Calculated properties

Crystal; Space group; Method; ΔE_f [eV atom⁻¹]
Fe15MoO24; P3m1; r2SCAN+U; -1.7
Cs5GdO4; #86; DFT (PBE); -1.6
InGaTe2; Cm; DFT (r2SCAN); -0.4
Li2CuAg2Al; I4/mmm; DFT (r2SCAN); -0.2
CrNi3B5; Cmcm; DFT (r2SCAN); -0.3
Ni5PdTi2; #63; DFT (PBE); -0.5
cubic perovskite CsF3Hg; #221; hybrid DFT (HSE06); -2.1
C4MoV3; #221; DFT (r2SCAN); -0.4
Si2O3ClF; P3; r2SCAN+rVV10; -2.8
BaN4SiW; #82; DFT (PBE); -0.8
CoCrLi2O4; #74; r2SCAN+U; -2.0
LaIrSi; P213; DFT (PBE); -1.0